DFT results

## (100) tetragonal PtCaSiGe2 surface [I4mm], d_slab = 13.1 Å
r²SCAN results
surface energy σ: 0.8 J/m²

## (110) tetragonal VTa8 surface [I4/mmm], d_slab = 13.8 Å
r2SCAN+SOC results
remark: doubtful: it includes the strain energy of another functional's geometry
surface energy σ: 2.5 J/m²

## (11-20) rhombohedral Ni2MoSi3 surface [R3m], d_slab = 5.6 Å
PBEsol results
surface energy σ: 2.1 J/m²

## Y2ScGaN4 [C2/m], (010) surface, 8.1 Å film
r2SCAN+D3(BJ) results
surface energy σ: 2.6 J/m²

## CrV2MoN4 [P3m1], (11-20) surface, 4.1 Å film
PET-OMat-S (machine-learned potential) results
surface energy σ: 2.5 J/m²

## (001) monoclinic Bi2SO6 surface [C2/c], d_slab = 11.7 Å
r²SCAN results
surface energy σ: 0.4 J/m²

## (010) monoclinic Zn2Cu4Y3 surface [C2/m], d_slab = 6.4 Å
vdW-DF3-opt2 results
remark: doubtful: it includes the strain energy of another functional's geometry
surface energy σ: 1.5 J/m²

## (11-20) rhombohedral RhTeS2 surface [R-3m], d_slab = 3.5 Å
GAM results
remark: doubtful: it includes the strain energy of another functional's geometry
surface energy σ: 0.2 J/m²